DFT results

Task: estimate the GGA-PBEsol result for NiRuW2 (No. 25) (uniaxially strained by +1% along [001]).
Answer: cell volume per atom 13.9 Å³ per atom

Task: estimate the vdW-DF3-opt2 result for PdNb2S6 (C2/m).
Answer: E_f -0.99 eV atom⁻¹

Task: estimate the DD-RSH-CAM+SOC result for CdGe2I6 (No. 12).
Answer: calculated energy band gap 2.95 eV

Q: What does DFT-LDA give for Ga2Ca2S5 (No. 164)?
A: The calculated energy band gap is 0.48 eV.